Computed values

monoclinic HfO₂ in P2₁/c, monoclinic, Y at the Hf position paired with W at the Hf position (Y_{Hf}–W_{Hf}), charge -1, spin 1, about C1 symmetry, nucleus: Y with 7 O at 2.17 to 2.36 Å, part of the defect, 3.31 Å from the atom with the most spin by PBEsol on HSE06 geometries => Voronoi spin population of the atom 0.003 electrons
OH-terminated α-cristobalite SiO₂(101) with 4.9 OH nm⁻² as single silanols, reaction O-SiH3* + AcOH → O-SiH2(OAc)* + H2 (co-reactant's ligand exchange; following O-H* + SiH3(NiPr2) → O-SiH3* + HNiPr2; the grafted Si is bonded to one O of the surface), 1.63 nm² cell by r2SCAN+rVV10 => d_TS(H-H) for the new bond 1.14 angstrom, TS bond length of the new Si-O bond 1.89 angstrom, TS bond length of the scissile O-H bond 1.09 angstrom, TS bond length of the scissile Si-H bond 1.61 angstrom, lower bound for the imaginary frequency ν‡ at the saddle point 266 cm^-1